Calculated properties

At the HSE06 on r²SCAN geometries level, a Zn atom (bonded to 4 O at 1.88 to 2.09 Å) in non-crystalline InGaZnO4 formed by cooling at 270 kelvin per picosecond (defect-free, quenched sample 2) (remark: such values missed their lab check; a learned potential made the glass) shows a ⁶⁷Zn NQCC (C_Q) of -29.2 MHz.

At the HSE06 on r²SCAN geometries level, a Zn atom (bonded to 4 O; 3.34 Å from the defect) at an O vacancy (charge +2; the missing O was bonded to 2 In and 2 Zn; nearest metals Zn at 2.1 Å, In at 2.1 Å, In at 2.5 Å, Zn at 2.7 Å and Zn at 3.3 Å) in amorphous In-Ga-Zn oxide (In:Ga:Zn = 1:1:2) (remark: such values missed their lab check; a learned potential made the glass) shows a ⁶⁷Zn NQCC (C_Q) of -27.0 MHz.